Simulation summary

Within binary-encounter-Bethe (BEB) theory on Hartree-Fock orbitals with an ωB97M-V threshold, gaseous YF2 (name: yttrium difluoride) (remark: not checked against measurements; Hartree-Fock's electronic state may differ from DFT's) is found to have a total electron-impact ionization cross section at 50 eV of 5.64 Å², a total electron-impact ionization cross section at 70 eV of 6.07 Å², a total electron-impact ionization cross section at 100 eV of 6.11 Å², a total electron-impact ionization cross section at 200 eV of 5.22 Å², a total electron-impact ionization cross section at 500 eV of 3.30 Å² and a total electron-impact ionization cross section at 1000 eV of 2.07 Å².
gaseous Ru(tBu-dad) (name: (1,4-di-tert-butyl-1,4-diazabutadiene)ruthenium) was studied in binary-encounter-Bethe (BEB) theory on Hartree-Fock orbitals with an ωB97M-V threshold (remark: not checked against measurements; its ionization threshold is unsure; Hartree-Fock's electronic state may differ from DFT's; a ground state's spin is unsure), where its total electron-impact ionization cross section at 50 eV equals 33.8 Å², its total electron-impact ionization cross section at 70 eV equals 35.8 Å², its total electron-impact ionization cross section at 100 eV equals 34.9 Å², its total electron-impact ionization cross section at 200 eV equals 27.9 Å², its total electron-impact ionization cross section at 500 eV equals 16.4 Å² and its total electron-impact ionization cross section at 1000 eV equals 9.97 Å².
Within binary-encounter-Bethe (BEB) theory on Hartree-Fock orbitals with an ωB97M-V threshold, gaseous Mg(OH) (name: hydroxomagnesium) (remark: not checked against measurements) is found to have a total electron-impact ionization cross section at 50 eV of 5.01 Å², a total electron-impact ionization cross section at 70 eV of 5.00 Å², a total electron-impact ionization cross section at 100 eV of 4.69 Å², a total electron-impact ionization cross section at 200 eV of 3.60 Å², a total electron-impact ionization cross section at 500 eV of 2.08 Å² and a total electron-impact ionization cross section at 1000 eV of 1.26 Å².
Within binary-encounter-Bethe (BEB) theory on Hartree-Fock orbitals with an ωB97M-V threshold, gaseous Nb(NtBu)(NEt2)3 (name: (tert-butylimido)tris(diethylamido)niobium (TBTDEN)) (remark: not checked against measurements; Hartree-Fock's electronic state may differ from DFT's) is found to have a total electron-impact ionization cross section at 50 eV of 51.7 Å², a total electron-impact ionization cross section at 70 eV of 55.2 Å², a total electron-impact ionization cross section at 100 eV of 54.1 Å², a total electron-impact ionization cross section at 200 eV of 43.2 Å², a total electron-impact ionization cross section at 500 eV of 25.4 Å² and a total electron-impact ionization cross section at 1000 eV of 15.4 Å².
Within binary-encounter-Bethe (BEB) theory on Hartree-Fock orbitals with an ωB97M-V threshold, gaseous GaMe(iBu) (name: isobutyl(methyl)gallium) (remark: not checked against measurements) is found to have a total electron-impact ionization cross section at 50 eV of 16.3 Å², a total electron-impact ionization cross section at 70 eV of 17.2 Å², a total electron-impact ionization cross section at 100 eV of 16.6 Å², a total electron-impact ionization cross section at 200 eV of 13.2 Å², a total electron-impact ionization cross section at 500 eV of 7.84 Å² and a total electron-impact ionization cross section at 1000 eV of 4.82 Å².
Within binary-encounter-Bethe (BEB) theory on Hartree-Fock orbitals with an ωB97M-V threshold, gaseous NbCl (name: niobium monochloride) (remark: not checked against measurements; Hartree-Fock's electronic state may differ from DFT's) is found to have a total electron-impact ionization cross section at 50 eV of 9.06 Å², a total electron-impact ionization cross section at 70 eV of 9.12 Å², a total electron-impact ionization cross section at 100 eV of 8.58 Å², a total electron-impact ionization cross section at 200 eV of 6.54 Å², a total electron-impact ionization cross section at 500 eV of 3.74 Å² and a total electron-impact ionization cross section at 1000 eV of 2.24 Å².
gaseous Y(SH)2 (name: bis(sulfanyl)yttrium) was studied in binary-encounter-Bethe (BEB) theory on Hartree-Fock orbitals with an ωB97M-V threshold (remark: not checked against measurements; Hartree-Fock's electronic state may differ from DFT's), where its total electron-impact ionization cross section at 50 eV equals 13.3 Å², its total electron-impact ionization cross section at 70 eV equals 13.2 Å², its total electron-impact ionization cross section at 100 eV equals 12.2 Å², its total electron-impact ionization cross section at 200 eV equals 9.01 Å², its total electron-impact ionization cross section at 500 eV equals 5.02 Å² and its total electron-impact ionization cross section at 1000 eV equals 2.98 Å².
gaseous SiH(NH2)2 (name: diamidohydridosilicon) was studied in binary-encounter-Bethe (BEB) theory on Hartree-Fock orbitals with an ωB97M-V threshold (remark: not checked against measurements), where its total electron-impact ionization cross section at 50 eV equals 8.50 Å², its total electron-impact ionization cross section at 70 eV equals 8.86 Å², its total electron-impact ionization cross section at 100 eV equals 8.53 Å², its total electron-impact ionization cross section at 200 eV equals 6.66 Å², its total electron-impact ionization cross section at 500 eV equals 3.86 Å² and its total electron-impact ionization cross section at 1000 eV equals 2.33 Å².
Within binary-encounter-Bethe (BEB) theory on Hartree-Fock orbitals with an ωB97M-V threshold, gaseous Mg(NEtMe)(OH) (name: (ethylmethylamido)(hydroxo)magnesium) (remark: not checked against measurements) is found to have a total electron-impact ionization cross section at 50 eV of 14.1 Å², a total electron-impact ionization cross section at 70 eV of 15.0 Å², a total electron-impact ionization cross section at 100 eV of 14.6 Å², a total electron-impact ionization cross section at 200 eV of 11.6 Å², a total electron-impact ionization cross section at 500 eV of 6.84 Å² and a total electron-impact ionization cross section at 1000 eV of 4.15 Å².
Within binary-encounter-Bethe (BEB) theory on Hartree-Fock orbitals with an ωB97M-V threshold, gaseous AlH2(PH3) (name: dihydrido(phosphine)aluminium) (remark: not checked against measurements) is found to have a total electron-impact ionization cross section at 50 eV of 9.51 Å², a total electron-impact ionization cross section at 70 eV of 9.27 Å², a total electron-impact ionization cross section at 100 eV of 8.40 Å², a total electron-impact ionization cross section at 200 eV of 6.03 Å², a total electron-impact ionization cross section at 500 eV of 3.28 Å² and a total electron-impact ionization cross section at 1000 eV of 1.93 Å².
Within binary-encounter-Bethe (BEB) theory on Hartree-Fock orbitals with an ωB97M-V threshold, gaseous Ni(CO)(CNMe) (name: carbonyl(methyl isocyanide)nickel) (remark: not checked against measurements; its ionization threshold is unsure; Hartree-Fock's electronic state may differ from DFT's) is found to have a total electron-impact ionization cross section at 50 eV of 10.7 Å², a total electron-impact ionization cross section at 70 eV of 12.0 Å², a total electron-impact ionization cross section at 100 eV of 12.4 Å², a total electron-impact ionization cross section at 200 eV of 10.9 Å², a total electron-impact ionization cross section at 500 eV of 7.17 Å² and a total electron-impact ionization cross section at 1000 eV of 4.58 Å².
gaseous VO (name: vanadium monoxide) was studied in binary-encounter-Bethe (BEB) theory on Hartree-Fock orbitals with an ωB97M-V threshold (remark: not checked against measurements; Hartree-Fock's electronic state may differ from DFT's), where its total electron-impact ionization cross section at 50 eV equals 5.05 Å², its total electron-impact ionization cross section at 70 eV equals 5.26 Å², its total electron-impact ionization cross section at 100 eV equals 5.16 Å², its total electron-impact ionization cross section at 200 eV equals 4.30 Å², its total electron-impact ionization cross section at 500 eV equals 2.68 Å² and its total electron-impact ionization cross section at 1000 eV equals 1.67 Å².
Within binary-encounter-Bethe (BEB) theory on Hartree-Fock orbitals with an ωB97M-V threshold, gaseous In(allyl)2 (name: bis(allyl)indium) (remark: not checked against measurements) is found to have a total electron-impact ionization cross section at 50 eV of 18.7 Å², a total electron-impact ionization cross section at 70 eV of 19.6 Å², a total electron-impact ionization cross section at 100 eV of 18.9 Å², a total electron-impact ionization cross section at 200 eV of 14.9 Å², a total electron-impact ionization cross section at 500 eV of 8.83 Å² and a total electron-impact ionization cross section at 1000 eV of 5.38 Å².
gaseous Ta(NtBu)(NH2)2 (name: diamido(tert-butylimido)tantalum) was studied in binary-encounter-Bethe (BEB) theory on Hartree-Fock orbitals with an ωB97M-V threshold (remark: not checked against measurements; Hartree-Fock's electronic state may differ from DFT's), where its total electron-impact ionization cross section at 50 eV equals 21.7 Å², its total electron-impact ionization cross section at 70 eV equals 22.9 Å², its total electron-impact ionization cross section at 100 eV equals 22.3 Å², its total electron-impact ionization cross section at 200 eV equals 17.7 Å², its total electron-impact ionization cross section at 500 eV equals 10.4 Å² and its total electron-impact ionization cross section at 1000 eV equals 6.33 Å².
Within binary-encounter-Bethe (BEB) theory on Hartree-Fock orbitals with an ωB97M-V threshold, gaseous CuCp(py) (name: (cyclopentadienyl)(pyridine)copper) (remark: not checked against measurements; its ionization threshold is unsure; Hartree-Fock's electronic state may differ from DFT's) is found to have a total electron-impact ionization cross section at 50 eV of 23.9 Å², a total electron-impact ionization cross section at 70 eV of 25.7 Å², a total electron-impact ionization cross section at 100 eV of 25.6 Å², a total electron-impact ionization cross section at 200 eV of 21.3 Å², a total electron-impact ionization cross section at 500 eV of 13.1 Å² and a total electron-impact ionization cross section at 1000 eV of 8.18 Å².
gaseous Nb(NMe2)4 (name: tetrakis(dimethylamido)niobium) was studied in binary-encounter-Bethe (BEB) theory on Hartree-Fock orbitals with an ωB97M-V threshold (remark: not checked against measurements; Hartree-Fock's electronic state may differ from DFT's), where its total electron-impact ionization cross section at 50 eV equals 35.7 Å², its total electron-impact ionization cross section at 70 eV equals 37.7 Å², its total electron-impact ionization cross section at 100 eV equals 36.7 Å², its total electron-impact ionization cross section at 200 eV equals 29.1 Å², its total electron-impact ionization cross section at 500 eV equals 17.1 Å² and its total electron-impact ionization cross section at 1000 eV equals 10.4 Å².